We ran DFT (r2SCAN) on lead on the antimony site in AgBaSbSe3 (P21/m, #11) (1 in 4) and found that its cell parameter a is 8.849 Å, its b is 4.288 Å, its lattice constant c is 9.584 Å, its ⟨dNN⟩ (dopant site, 6-fold coordination) is 3.054 Å and its change in average atomic volume is 3.487 %.